We ran HSE on the (100) surface of In5GaAs2Sb4 (C2) (13.4 Å film) and found that its ionization energy is 4.86 eV. When a (001) thin film of CsAgCl2 (thickness ≈ 11 Å, Au substituted for the outermost Ag) is calculated with GGA-PBEsol, the ionization energy is 5.23 eV.